Computed values

[r2SCAN+rVV10] clean (001) face of HfO2 in the monoclinic phase, surface O atom (bonded to 2 Hf, and to Ta of the adsorbate; 0.1 Å above the adsorbate-free surface's top heavy atom) beside reacted Ta(NMe2)5 (split into C8H24N4Ta (on Hf and O) and C2H6N (on Hf)), coverage 0.95 per nm² (remark: the surface is metastable, as it has a lower form; includes a rearrangement of the slab; other products may be lower): shortest O-Hf bond distance = 2.05 Å, max. O-Hf bond distance = 2.26 Å, O(surface)-Ta(adsorbate) bond distance = 2.04 Å